Simulation summary

compound & space group & theory & result \\
\hline
Ag3NiF6 (silver nickel fluoride) & P21/c & r2SCAN+U & elastic constant (C46) 7.7 GPa \\
AgNi2TeO6 & P1 & r2SCAN+U & elastic constant (C44) 41.1 GPa; elastic constant (C55) 52.8 GPa; elastic constant (C66) 59.5 GPa; elastic constant (C14) 3.9 GPa; elastic constant (C15) -8.5 GPa; elastic constant (C16) 12.5 GPa \\
Ba4SiAs4 & P42/nmc & r2SCAN+rVV10 & elastic constant (C11) 64.2 GPa; elastic constant (C12) 37.5 GPa; elastic constant (C13) 20.9 GPa; elastic constant (C33) 79.5 GPa; elastic constant (C44) 16.8 GPa; elastic constant (C66) 34.4 GPa \\
Sc3CSe & Cmcm & r2SCAN meta-GGA & elastic constant (C11) 226 GPa; elastic constant (C12) 56.8 GPa; elastic constant (C13) 40.2 GPa; elastic constant (C22) 117 GPa; elastic constant (C23) 78.3 GPa; elastic constant (C33) 202 GPa \\